Calculated properties

We ran r2SCAN+rVV10 on Te3Se (Pmmn) and found that its Te 5s projected DOS at the Fermi level (states/eV per Te atom) is 0.014, its Te 5p projected DOS at the Fermi level (states/eV per Te atom) is 0.26 and its Se 4p projected DOS at the Fermi level (states/eV per Se atom) is 0.13.
When Ni12Pt3Cu (P4/mmm) is calculated with r²SCAN, the Ni 3d projected DOS at the Fermi level (states/eV per Ni atom) is 1.21, the Pt 5d projected DOS at the Fermi level (states/eV per Pt atom) is 0.51 and the Cu 3d projected DOS at the Fermi level (states/eV per Cu atom) is 0.26.
When NbCr4Al (F-43m) is calculated with r²SCAN, the Nb 4d projected DOS at the Fermi level (states/eV per Nb atom) is 0.14, the Cr 3d projected DOS at the Fermi level (states/eV per Cr atom) is 0.53 and the Al 3p projected DOS at the Fermi level (states/eV per Al atom) is 0.048.
When Fr3TlAs (Cmcm) is calculated with r2SCAN+rVV10, the Tl 6s projected DOS at the Fermi level (states/eV per Tl atom) is 0.046, the Tl 6p projected DOS at the Fermi level (states/eV per Tl atom) is 1.05, the As 4s projected DOS at the Fermi level (states/eV per As atom) is 0.024 and the As 4p projected DOS at the Fermi level (states/eV per As atom) is 0.65.
We ran r²SCAN on TiMo7 (R-3m) and found that its Ti 3d projected DOS at the Fermi level (states/eV per Ti atom) is 0.46 and its Mo 4d projected DOS at the Fermi level (states/eV per Mo atom) is 0.39.
We ran r2SCAN+rVV10 on TaNiSe3 (Ama2) and found that its Ni 3d projected DOS at the Fermi level (states/eV per Ni atom) is 0.95, its Ta 5d projected DOS at the Fermi level (states/eV per Ta atom) is 0.38 and its Se 4p projected DOS at the Fermi level (states/eV per Se atom) is 0.35.
We ran r²SCAN on Y4MgAg5 (P4/mmm) and found that its Y 4d projected DOS at the Fermi level (states/eV per Y atom) is 0.90 and its Ag 4d projected DOS at the Fermi level (states/eV per Ag atom) is 0.057.
When LaNi2AsP (P4/nmm) is calculated with r²SCAN, the La 5d projected DOS at the Fermi level (states/eV per La atom) is 0.28, the La 4f projected DOS at the Fermi level (states/eV per La atom) is 0.062, the Ni 3d projected DOS at the Fermi level (states/eV per Ni atom) is 0.48, the As 4s projected DOS at the Fermi level (states/eV per As atom) is 0.022, the As 4p projected DOS at the Fermi level (states/eV per As atom) is 0.18 and the P 3p projected DOS at the Fermi level (states/eV per P atom) is 0.28.
We ran r²SCAN on SrIr4B4 (P4_2/n) and found that its Sr 4d projected DOS at the Fermi level (states/eV per Sr atom) is 0.30, its Ir 5d projected DOS at the Fermi level (states/eV per Ir atom) is 0.77 and its B 2p projected DOS at the Fermi level (states/eV per B atom) is 0.20.
When CeCr2Al20 (Fd-3m) is calculated with r²SCAN, the Ce 5d projected DOS at the Fermi level (states/eV per Ce atom) is 0.52, the Ce 4f projected DOS at the Fermi level (states/eV per Ce atom) is 2.05, the Cr 3d projected DOS at the Fermi level (states/eV per Cr atom) is 0.86 and the Al 3p projected DOS at the Fermi level (states/eV per Al atom) is 0.21.
When Ca2Zn4InGa3 (P-4m2) is calculated with r²SCAN, the Ca 3d projected DOS at the Fermi level (states/eV per Ca atom) is 0.34, the Zn 3d projected DOS at the Fermi level (states/eV per Zn atom) is 0.013, the In 5s projected DOS at the Fermi level (states/eV per In atom) is 0.059, the In 5p projected DOS at the Fermi level (states/eV per In atom) is 0.35, the Ga 4s projected DOS at the Fermi level (states/eV per Ga atom) is 0.039 and the Ga 4p projected DOS at the Fermi level (states/eV per Ga atom) is 0.52.
When CuAgGa2Po2Se2 (C2) is calculated with r2SCAN+rVV10, the Cu 3d projected DOS at the Fermi level (states/eV per Cu atom) is 0.003, the Ag 4d projected DOS at the Fermi level (states/eV per Ag atom) is 0.001, the Ga 4s projected DOS at the Fermi level (states/eV per Ga atom) is 0.00, the Ga 4p projected DOS at the Fermi level (states/eV per Ga atom) is 0.00, the Po 6p projected DOS at the Fermi level (states/eV per Po atom) is 0.004 and the Se 4p projected DOS at the Fermi level (states/eV per Se atom) is 0.002.
We ran r²SCAN on Ti2Pd2In (P4_2/mnm) and found that its Ti 3d projected DOS at the Fermi level (states/eV per Ti atom) is 1.13, its Pd 4d projected DOS at the Fermi level (states/eV per Pd atom) is 0.15, its In 5s projected DOS at the Fermi level (states/eV per In atom) is 0.022 and its In 5p projected DOS at the Fermi level (states/eV per In atom) is 0.33.
When Ir6ZnGa5 (Immm) is calculated with r²SCAN, the Ir 5d projected DOS at the Fermi level (states/eV per Ir atom) is 0.19, the Zn 3d projected DOS at the Fermi level (states/eV per Zn atom) is 0.007, the Ga 4s projected DOS at the Fermi level (states/eV per Ga atom) is 0.033 and the Ga 4p projected DOS at the Fermi level (states/eV per Ga atom) is 0.054.
When NaCuCrSe3 (P2_1/m) is calculated with r²SCAN, the Cu 3d projected DOS at the Fermi level (states/eV per Cu atom) is 0.34, the Cr 3d projected DOS at the Fermi level (states/eV per Cr atom) is 0.19 and the Se 4p projected DOS at the Fermi level (states/eV per Se atom) is 0.37.
We ran r²SCAN on Ca3Rh4Si4 (I-43m) and found that its Ca 3d projected DOS at the Fermi level (states/eV per Ca atom) is 0.26, its Rh 4d projected DOS at the Fermi level (states/eV per Rh atom) is 0.31 and its Si 3p projected DOS at the Fermi level (states/eV per Si atom) is 0.32.